First-principles data

crystal	space group	theory	shear modulus μ [GPa]	elastic modulus (E) [GPa]
Sc₅MgCu₄	P4/m	r2SCAN meta-GGA	28	74
beta-Nb₂C	P3̄1m	r2SCAN meta-GGA	126	323
Ba₂Hf₃O₈	C2/m	r2SCAN meta-GGA	42	113
Mg₃Hf₄Co₄Cu₃Sb₇	Imm2	r2SCAN meta-GGA	69	173
BaTi₂O₅	C2	DFT (PBEsol)	68	174
Li₂VF₆	C2/m	r2SCAN+rVV10	21	55
Ca₂MgN₂	Cmc2₁	r2SCAN meta-GGA	55	136
BaSr₂La₉Cu₆N₁₂	Amm2	r2SCAN meta-GGA	52	134
Pd₃PtAs₈	R3̄	r2SCAN+rVV10	76	192
AuReN₂	P6₃/mmc	r2SCAN meta-GGA	114	300
ZrNiGe	P6̄2m	r2SCAN meta-GGA	70	183
Ac2NiSi	Amm2	r2SCAN meta-GGA	19	50